Within DFT (PBE), Be2BO2N (P3m1) is found to have a density of 3.14 g/cm^3, an energy above the lowest-energy combination of other phases of 96 meV per atom and a cohesive energy per atom of 6.35 eV per atom.
Within DFT (r2SCAN), monoclinic Sr₂Ni₃Sn₃O₁₂ (C2) is found to have a density of 5.26 g/cm^3, an energy above the lowest-energy combination of other phases of 80 meV per atom and a cohesive energy per atom of 4.91 eV per atom.
Within r2SCAN+U+rVV10, triclinic LiVO(PO₄) (P1) is found to have a density of 3.36 g/cm^3 and an energy above the lowest-energy combination of other phases of -27 meV per atom.
beta-NaBH₄ (P4₂/nmc) was studied in DFT (r2SCAN), where its density equals 1.17 g/cm^3, its energy above the lowest-energy combination of other phases equals -84 meV per atom and its cohesive energy per atom equals 3.15 eV per atom. In the lab, NaBH4 (cubic, Fm-3m) shows a density of 1.074 g/cm³ (293 K).
Within DFT (r2SCAN), KRuO4 (I41/a) is found to have a density of 3.37 g/cm^3, an energy above the lowest-energy combination of other phases of -19 meV per atom and a cohesive energy per atom of 4.31 eV per atom. In experiments on KRuO4 (I41/a), the density is 3.32 g/cm³.
Within DFT (r2SCAN), orthorhombic VCoB (Pnma) is found to have a density of 7.16 g/cm^3, an energy above the lowest-energy combination of other phases of 103 meV per atom, a cohesive energy per atom of 5.70 eV per atom and a N(EF) of 0.76 per eV per atom.
monoclinic CoMnO₂ (P2₁/c) was studied in r2SCAN+U, where its density equals 4.58 g/cm^3 and its energy above the lowest-energy combination of other phases equals 51 meV per atom.
monoclinic Bi₂TcO₅ (C2/c) was studied in DFT (r2SCAN), where its density equals 9.06 g/cm^3, its energy above the lowest-energy combination of other phases equals 11 meV per atom and its cohesive energy per atom equals 4.56 eV per atom.
Within DFT (PBE), orthorhombic Cr₂FeC (Pnma) is found to have a density of 7.51 g/cm^3, an energy above the lowest-energy combination of other phases of 29 meV per atom, a cohesive energy per atom of 5.31 eV per atom and a N(EF) of 0.90 per eV per atom.
Within DFT (PBE), La3Sb (Pm-3m) is found to have a density of 7.12 g/cm^3, an energy above the lowest-energy combination of other phases of 57 meV per atom, a cohesive energy per atom of 4.47 eV per atom and a N(EF) of 1.22 per eV per atom.
Within DFT (r2SCAN), V2H (P3221) is found to have a density of 5.88 g/cm^3, a cohesive energy per atom of 4.05 eV per atom and a N(EF) of 0.88 per eV per atom.
orthorhombic S₂Br₂ (Aea2) was studied in r2SCAN+D4, where its density equals 3.14 g/cm^3 and its energy above the lowest-energy combination of other phases equals -21 meV per atom.
monoclinic SrSiOS₂ (P2₁/c) was studied in DFT (r2SCAN), where its density equals 2.72 g/cm^3, its energy above the lowest-energy combination of other phases equals 31 meV per atom and its cohesive energy per atom equals 5.19 eV per atom.
trigonal Zr₃O₅(SO₄) (P3̄) was studied in r2SCAN+rVV10, where its density equals 4.25 g/cm^3, its energy above the lowest-energy combination of other phases equals 40 meV per atom and its cohesive energy per atom equals 6.63 eV per atom.
Within DFT (PBE), cubic K₂TaSbO₆ (Fm3̄m) is found to have a density of 6.10 g/cm^3, an energy above the lowest-energy combination of other phases of 44 meV per atom and a cohesive energy per atom of 5.21 eV per atom.
Within r2SCAN+rVV10, orthorhombic AgVCl₆ (Fddd) is found to have a density of 3.25 g/cm^3, an energy above the lowest-energy combination of other phases of 20 meV per atom and a cohesive energy per atom of 3.11 eV per atom.
Rb2PdCl4 (I4/mmm) was studied in DFT (r2SCAN), where its density equals 3.48 g/cm^3, its cohesive energy per atom equals 3.13 eV per atom and its N(EF) equals 0.194 per eV per atom.
Within DFT (r2SCAN), Li2CdSi (P2/m) is found to have a density of 3.90 g/cm^3, a cohesive energy per atom of 2.41 eV per atom and a N(EF) of 0.11 per eV per atom.
Within DFT (r2SCAN), rhombohedral Si₂ON₂ (R3) is found to have a density of 2.02 g/cm^3, an energy above the lowest-energy combination of other phases of 237 meV per atom and a cohesive energy per atom of 5.94 eV per atom. In experiments on Si2ON2 (Cmc21), the density is 2.8 g/cm³ (theoretical (fully dense) density).
Within DFT (PBEsol), orthorhombic PdRhO₄ (Cmmm) is found to have a density of 7.23 g/cm^3 and a N(EF) of 0.67 per eV per atom.
orthorhombic LaAuAs (Pnma) (no spin) was studied in DFT (r2SCAN), where its density equals 9.68 g/cm^3, its cohesive energy per atom equals 4.44 eV per atom and its N(EF) equals 0.42 per eV per atom.
trigonal FeO(OH) (P31m) was studied in r2SCAN+U, where its density equals 4.41 g/cm^3 and its energy above the lowest-energy combination of other phases equals 20 meV per atom. Experimentally, FeO(OH) (α, goethite, Pnma) has a density of 4.269 g/cm³ (at STP).
Within r2SCAN+rVV10, orthorhombic PrPd₈B (Cmmm) is found to have a density of 10.66 g/cm^3, an energy above the lowest-energy combination of other phases of 89 meV per atom and a N(EF) of 0.43 per eV per atom.
YCoSi2 (Cmcm) was studied in DFT (r2SCAN), where its density equals 5.26 g/cm^3, its energy above the lowest-energy combination of other phases equals -6 meV per atom, its cohesive energy per atom equals 5.29 eV per atom and its N(EF) equals 0.44 per eV per atom.
orthorhombic La₂CuO₄ (Cmce) was studied in DFT (PBE), where its density equals 6.87 g/cm^3, its energy above the lowest-energy combination of other phases equals 59 meV per atom, its cohesive energy per atom equals 6.05 eV per atom and its N(EF) equals 0.06 per eV per atom. Experimentally, La2CuO4 (Cmce) has a density of 7.03 g/cm³ (single crystal, annealed in N2).
tetragonal Hf₂Ni₂Sn (P4₂/mnm) was studied in DFT (r2SCAN), where its density equals 11.86 g/cm^3, its energy above the lowest-energy combination of other phases equals 30 meV per atom, its cohesive energy per atom equals 5.64 eV per atom and its N(EF) equals 0.43 per eV per atom.
Within r2SCAN+rVV10, Na3LiBe4F12 (Ia-3) is found to have a density of 3.04 g/cm^3, an energy above the lowest-energy combination of other phases of 44 meV per atom and a cohesive energy per atom of 4.88 eV per atom.
tetragonal PdBr₂ (I4₁/a) (no spin) was studied in r2SCAN+rVV10, where its density equals 5.78 g/cm^3 and its cohesive energy per atom equals 2.87 eV per atom. When PdBr2 (P21/c) is measured, the cohesive energy is 2.47 eV per atom (heats of formation). When PdBr2 (monoclinic, P21/c) is measured, the density is 5.173 g/cm³ (289 K).
Within DFT (PBE), LaTiO3 (R-3c) is found to have a density of 6.27 g/cm^3, an energy above the lowest-energy combination of other phases of 31 meV per atom, a cohesive energy per atom of 6.97 eV per atom and a N(EF) of 0.48 per eV per atom.
tetragonal NaRhAs (P4/nmm) was studied in r2SCAN+rVV10, where its density equals 5.96 g/cm^3, its cohesive energy per atom equals 3.91 eV per atom and its N(EF) equals 0.631 per eV per atom.
monoclinic Li₂CrO₃ (C2/m) was studied in r2SCAN+U, where its density equals 3.77 g/cm^3 and its energy above the lowest-energy combination of other phases equals 18 meV per atom.
cubic Tl₃TaSe₄ (P4̄3m) was studied in DFT (r2SCAN), where its density equals 3.75 g/cm^3, its energy above the lowest-energy combination of other phases equals 89 meV per atom and its cohesive energy per atom equals 3.66 eV per atom.